DFT results

B4 ZnO, +3% uniaxial deformation along [0001]; PBEsol; strain energy E_s 4.837 meV atom⁻¹; uniaxial stress σ (positive in tension) 4.733 GPa
Pb₂Cd₃S₄Se (space group Imm2); PET-MAD-S 1.6+D3(BJ) (machine-learned potential); average volume per atom 29 Å³ per atom
AgIn (space group C2/m), under biaxial strain of +1.5% in the (001) plane; LDA (remark: without LO-TO splitting); highest optical phonon frequency at Γ 169 cm-1
Hg₄MgSeTe₄ (space group I4̄), +1.5% uniaxial deformation along [110]; LDA; strain energy E_s 0.689 meV atom⁻¹; uniaxial stress σ (positive in tension) 0.456 GPa